DFT results

At the r2SCAN+rVV10 level, the perovskite phase of LaScO3 ((110) film, -2% biaxial epitaxial strain, Pnma) (remark: not checked against measurements) shows a mean La–X distance (X = bonded atom) of 2.513 Å, a minimum first-shell bond length R_min of La of 2.363 Å, an effective co-ordination number of lanthanum of 6.9, a max. La displacement from ideal site of 0.29 Å, a mean Sc–X distance (X = bonded atom) of 2.087 Å and a minimum first-shell bond length R_min of Sc of 2.064 Å.
According to r2SCAN+rVV10, LaGaO3 ilmenite (sp. gr. R-3, zero applied stress) (remark: not checked against measurements; the ilmenite-type cell is probably only metastable; the ilmenite-type cell's phonons weren't tested) has a mean La–X distance (X = bonded atom) of 2.395 Å, an effective co-ordination number of lanthanum of 5.3, a mean Ga–X distance (X = bonded atom) of 2.021 Å and an effective co-ordination number of gallium of 5.9.
According to r2SCAN+rVV10, brookite TiO2 with 4 La for Ti and 2 O vacancies in 8 formula units (most stable arrangement identified, P1 cell fully relaxed at 0 GPa) (remark: not checked against measurements; the brookite cell is probably only metastable; the brookite cell is partly reconstructed; the brookite cell's phonons weren't tested) has a mean La–X distance (X = bonded atom) of 2.431 Å, an effective co-ordination number of lanthanum of 5.9, a mean Ti–X distance (X = bonded atom) of 1.864 Å and an effective co-ordination number of titanium of 4.5.
According to r2SCAN+rVV10, anatase TiO2 with 1 La for Ti and 1 Cl for O in 8 formula units (lowest arrangement found, stress-free, space group Cm) (remark: not checked against measurements; the anatase cell is partly reconstructed) has a mean La–X distance (X = bonded atom) of 2.406 Å, an effective co-ordination number of lanthanum of 5.4, a mean Ti–X distance (X = bonded atom) of 1.903 Å and an effective co-ordination number of titanium of 4.8.
According to r2SCAN+rVV10, LaAlO3 ilmenite (sp. gr. R-3, zero applied stress) (remark: not checked against measurements; the ilmenite-type cell is probably only metastable; the ilmenite-type cell's phonons weren't tested) has a mean La–X distance (X = bonded atom) of 2.376 Å, an effective co-ordination number of lanthanum of 5, a mean Al–X distance (X = bonded atom) of 1.945 Å and an effective co-ordination number of aluminum of 6.
According to r2SCAN+rVV10, anatase-phase TiO2 with 2 La substituted for Ti and 1 O atom removed in a cell of 12 formula units (most stable arrangement identified, P1 cell fully relaxed at 0 GPa) (remark: not checked against measurements; the anatase cell is partly reconstructed) has a mean La–X distance (X = bonded atom) of 2.440 Å, an effective co-ordination number of lanthanum of 6.2, a mean Ti–X distance (X = bonded atom) of 1.909 Å and an effective co-ordination number of titanium of 5.1.